Calculated properties

With DFT (PBE), we obtain for TmScNiSi2 (C2/m) a heat of formation of -0.83 eV/atom.

With DFT (PBEsol), we obtain for Cr2MnSb3 (P-3m1) (remark: doubtful) a heat of formation of 0.09 eV/atom.

With PET-OMAD-S (machine-learned potential), we obtain for Zr₂SiGe (Pmmm) a heat of formation of -0.64 eV/atom.

With PW91, we obtain for stannite-type CuZn₂InS₄ (remark: doubtful: it includes the strain energy of another functional's geometry) a heat of formation of -0.65 eV/atom.

Calculations on LaScY₂O₆ (R3) with DFT (PBE) yield a heat of formation of -3.49 eV/atom.

With DFT (PBEsol), we obtain for Cd₂SeTe (P4̄m2) a heat of formation of -0.46 eV/atom.

Calculations on In3Al3N4P2 (P3m1) with DFT (PBEsol) yield a heat of formation of -0.35 eV/atom.

Calculations on half-Heusler LaPtBi (F4̄3m) with SevenNet-0 (machine-learned potential) yield a heat of formation of -1.06 eV/atom.

With DFT (PBEsol), we obtain for Ti4W2CN (P-3m1) (remark: doubtful: it includes the strain energy of another functional's geometry) a heat of formation of -0.63 eV/atom.

With DFT (PBEsol), we obtain for InGa3Al3Sb7 (Cm) a heat of formation of -0.10 eV/atom.

With PET-OMat-S (machine-learned potential), we obtain for YSc₄AlN₆ (P4mm) a heat of formation of -1.70 eV/atom.

Calculations on ZrTiSi₂ (Pmc2₁) with DFT (PBEsol) (remark: doubtful: it includes the strain energy of another functional's geometry) yield a heat of formation of -0.91 eV/atom.

Calculations on Hf₃NbN₄ (Cmmm) with optB88-vdW (remark: doubtful: it includes the strain energy of another functional's geometry) yield a heat of formation of -1.84 eV/atom.

With PET-OMAD-S (machine-learned potential), we obtain for Cu3CSe (Pmmm) a heat of formation of 0.51 eV/atom.

Calculations on Ti₂GeO₆ (C2) with MACE-MPA-0 (machine-learned potential) yield a heat of formation of -2.72 eV/atom.

Calculations on Sc₂InAl₂N₅ (R3̄m) with DFT (PBEsol) yield a heat of formation of -1.28 eV/atom.